DFT results

RPBE//r²SCAN+rVV10 gives the etch step (*CH2)2(*O)SiF + H2O(g) → (*CH2)(*O)SiF(OH) + *CH3 (H2O breaking the Si-C back bond; CH2 in place of two of the site's O neighbours) on α-cristobalite SiO2(101) with 4.9 single silanols per nm² (1.63 nm² cell) (remark: r2SCAN+rVV10 missed its lab check on barriers) an E_a from the adsorbed state of 2.54 eV, a transition-state energy relative to the separated reactants of 2.26 eV and a reverse reaction barrier of 1.98 eV.
r²SCAN+rVV10 gives the reaction C2H4(g) → C2H4* (addition to dangling bonds; one C atom bonds to each site) at two neighbouring rebonded atoms at a step's foot (bare Si and bare Si) on otherwise H-covered Si(001)-2×1 with rebonded SB steps (4.73 nm² cell) (remark: this method missed its lab check on barriers; no saddle was found) an activation energy relative to the initial point of the path of 0.00 eV.
optB88-vdW//r²SCAN+rVV10 predicts that the reaction N-H* + Hf(OiPr)4 → N-Hf(OiPr)3* + iPrOH (Hf(OiPr)4 = tetraisopropoxohafnium) at a full inhibitor layer of acetic acid (bound by AcOH + NH2* → C2H3O2* + NH3; 4.3 per nm²) on amorphous Si3N4 with 4.3 NH2 and 4.3 NH per nm² (1.16 nm² cell) (remark: not checked against measurements; crowded by its periodic images; its edge-sharing tetrahedra may be unusually reactive; one patch of a glass that a learned potential made; the slab has a lower form) has an activation barrier relative to the adsorbed state of 1.67 eV.
rev-vdW-DF2//r²SCAN+rVV10 gives the reaction CH3* + H* → CH4(g) (recombinative desorption) at neighbouring atoms of two dimers in one row (Si-CH3 and Ge-H) on otherwise H-passivated Si(001)-2×1 surface (2.36 nm² surface cell) (remark: r2SCAN+rVV10 missed its lab check on barriers; a state with two lone dangling bonds may have a lower, spin-polarized form) an energy barrier of 2.53 eV and a backward barrier from the adsorbed products of 0.94 eV.